According to PBEsol on HSE06 geometries, the Nb<sub>Hf</sub>–Lu<sub>Hf</sub> center in monoclinic HfO<sub>2</sub> (charge +1, spin 1/2, about C1 symmetry, nucleus: O with 1 Nb at 1.89 Å, 1 Hf at 2.21 Å and 1 Lu at 2.21 Å, 2.85 Å from the atom with the most spin) has an isotropic hyperfine interaction with the oxygen-17 nucleus of -3.56 MHz, an anisotropic part b of the ¹⁷O hyperfine interaction (A∥ = a<sub>iso</sub> + 2b) of -5.61 MHz, a quadrupolar coupling constant χ of oxygen-17 of -0.54 MHz and a spin density integrated over the atom's Voronoi cell of 0.035 electrons. At the DD-PBE0 on HSE06 geometries level, a Ni<sub>Y</sub> center in cubic Y<sub>2</sub>O<sub>3</sub> (charge -2, spin 1/2, on the Y site with 6 O at a mean 2.28 Å, about C1 symmetry, nucleus: O with 1 Ni at 2.01 Å and 3 Y at 2.21 to 2.31 Å, 2.01 Å from the atom with the most spin) shows an isotropic hyperfine interaction with the oxygen-17 nucleus of -0.29 MHz, an anisotropic part b of the ¹⁷O hyperfine interaction (A∥ = a<sub>iso</sub> + 2b) of -3.12 MHz, a quadrupolar coupling constant χ of oxygen-17 of -2.83 MHz and a spin density integrated over the atom's Voronoi cell of 0.008 electrons. According to r2SCAN on HSE06 geometries, the Ti<sub>Mg</sub>–F<sub>O</sub> center in MgO (charge +1, spin 1, about C4v symmetry, nucleus: O with 6 Mg at 2.09 to 2.11 Å, 4.69 Å from the atom with the most spin, mean of 4 alike) (remark: in a test radical the isotropic part was over 25% off the all-electron value) has an isotropic hyperfine interaction with the oxygen-17 nucleus of -0.35 MHz and an anisotropic part b of the ¹⁷O hyperfine interaction (A∥ = a<sub>iso</sub> + 2b) of -0.13 MHz. According to r2SCAN on HSE06 geometries, a Sc<sub>Zr</sub> center in baddeleyite (ZrO<sub>2</sub>) (charge +1, spin 1, about C1 symmetry, nucleus: O with 3 Zr at 2.05 to 2.22 Å, 4.08 Å from the atom with the most spin) (remark: a lower, rearranged state exists; in a test radical the isotropic part was over 25% off the all-electron value) has an isotropic hyperfine interaction with the oxygen-17 nucleus of -11.4 MHz and an anisotropic part b of the ¹⁷O hyperfine interaction (A∥ = a<sub>iso</sub> + 2b) of -9.60 MHz.